First-principles data

Formula	Space group	System	Method	Result
SnSeO	P3_1, trigonal	ε_biax = +1% in the (0001) plane, all other strains zero	MACE-MPA-0+D3(BJ) (machine-learned potential)	total energy per atom referenced to zero strain 0.821 meV/atom; mean in-plane stress (negative in compression) 0.522 GPa
La6CuAuAl6Si4	P-62m, hexagonal	-	r2SCAN meta-GGA	volume 22.4 Å^3/atom
Ir3Rh3Pt2Al8	Fmm2, orthorhombic	43% unlike-species pairs, Fmm2 ordering	r2SCAN meta-GGA	volume 13.6 Å^3/atom
MnIrO4	P2/m, monoclinic	+1% (100) biaxial strain	DFT-LDA	total magnetic moment per atom 0.39 μB/atom
LaScPtCoZn4	Amm2, orthorhombic	-	r2SCAN meta-GGA	density of states within about 0.2 eV of the Fermi energy 0.548 states/eV per atom
TaNb6	I4/mmm, tetragonal	-	r2SCAN meta-GGA	density 9.733 g cm⁻³; mean distance to the closest neighbouring atom 2.857 Å; a-axis length 3.301 Å; unit-cell edge length c 23.12 Å; Ta-site bond length averaged over the 8 nearest neighbours 2.865 Å
Ca3Ga2O6	I4/mmm, tetragonal	-	HSE06 hybrid DFT	calculated band-gap energy 3.27 eV
Co3Ni2	P4/mmm, tetragonal	-	PET-OMat-S (machine-learned potential)	Hill-averaged shear modulus G_H 94.71 GPa; aggregate Young's modulus Y (VRH) 242.2 GPa; elastic tensor component C11 353.3 GPa; elastic tensor component C12 62.89 GPa; elastic tensor component C13 136.7 GPa; elastic tensor component C33 261.7 GPa
Cr2Co	Fd-3m	on the lattice of Cr2Ru	LAK	total magnetic moment per atom 0.65 μB/atom
CsScZnF6	P312, trigonal	-	SevenNet-0 (machine-learned potential)	min. optical phonon freq. at Γ (imag. as negative) 52.68 cm-1
Ca2OF2	P-3m1, trigonal	-	DSH	calculated band-gap energy 8.79 eV
FePtSe	P-3m1	-	HSE06+D3(BJ)	total magnetic moment per atom 1.10 μB/atom
WOs2Ga	P4/mmm	-	r2SCAN meta-GGA	heat of formation -0.02 eV/atom
La2Pd4GeSb3	P-4m2, tetragonal	-	SevenNet-0 (machine-learned potential)	volume 22.4 Å^3/atom
InAlS3	Pm-3m, cubic	-	DFT (PBEsol)	heat of formation -0.25 eV/atom
ZrRuZn5	P4/mmm	-	PET-OMat-S (machine-learned potential)	bulk elastic modulus 97 GPa